Calculated properties

| compound | case | functional | remark | log10 of the ratio of the uptake rate on Cu(111) to that on SiO₂ at 250 °C | log10 of the ratio of the uptake rate on Cu(111) to that on SiO₂ at 350 °C |
|---|---|---|---|---|---|
| clean Cu(111) vs. amorphous SiO₂ with 4.1 OH/nm² | initial uptake of (cyclopentadienyl)tris(dimethylamido)hafnium after the inhibitor 1,2,4-triazole (100 Pa; a full layer wherever it stays), precursor supplied at 10 Pa | transition-state theory on r2SCAN+rVV10 (no better than guessing on published processes) | this method missed its lab check on sticking probabilities; first steps on ideal surfaces, not a film's selectivity; one patch of a glass that a learned potential made; the slab has a lower form; this approach missed its lab check on selectivity; uptake on Cu(111) is rough | -5.7 | -5.8 |